compound; method; remark; result
interface between indium(101) and N-ended tantalum nitride (112̄1) (ε-TaN structure); r2SCAN+rVV10; -; "interfacial work of separation 1.42 J/m^2; metal–substrate work of adhesion Wa (not exceeding 2σ_metal) 1.03 J/m^2; Young–Dupré contact angle 0 degrees; interface spacing 1.88 angstrom"
cubic ZrIr₃(111) on a hexagonal tantalum diboride (0001) substrate; r2SCAN+rVV10; -; "interfacial work of separation 5.81 J/m^2; minimum interfacial distance 2.56 angstrom; contact potential difference -0.14 eV"
orthorhombic LaRh(010) on a cubic lanthanum monoselenide (100) substrate; r2SCAN+rVV10; -; "interfacial work of separation 0.92 J/m^2; minimum interfacial distance 2.58 angstrom; contact potential difference 0.48 eV"
interface between palladium(111) and barium sulfate (001) (baryte type); r2SCAN+rVV10; this method failed a lab check: a work of adhesion's change between two substrates; "interfacial work of separation 0.57 J/m^2; metal–substrate work of adhesion Wa (not exceeding 2σ_metal) 0.57 J/m^2; Young–Dupré contact angle 134 degrees"